orthorhombic CNZr4 (No. 65), -1% biaxial strain in the (010) plane / r2SCAN / min. optical phonon freq. at Γ (imag. as negative): 65.55 1/cm
trigonal EuMn2Sb2 (No. 156) / MACE-MPA-0 (machine-learned potential) (remark: without LO-TO splitting) / highest Γ-point phonon frequency: 138 1/cm
hexagonal trichloroborane (No. 176) / vdW-DF3-opt2 / theoretical Eg^dir: 4.735 eV
AlB2Cr2 MAB phase / PBEsol+DMFT / max. long-lived d moment (PM state): 0.242 μ_B / largest instantaneous d-electron local moment: 1.883 μ_B / quasiparticle mass enhancement factor m*/mb: 1.292
hexagonal AsBeK (No. 187) / HSEsol / theoretical Eg^dir: 1.759 eV / hole conductivity effective mass (directional harmonic mean): 0.365 m_e
hexagonal Co3Mo (No. 194), on the lattice of MoRh3 / HSE12s / total magnetic moment per atom: 1.9 μ_B/atom
rhombohedral Hf2RhTa3 (No. 166) / LDA (remark: doubtful: it includes the strain energy of another functional's geometry) / formation enthalpy: -0.3 eV atom⁻¹
tetragonal Ge2IrLaMg (No. 119) / PET-MAD-S 1.6 (machine-learned potential) (remark: without LO-TO splitting) / highest Γ-point phonon frequency: 299 1/cm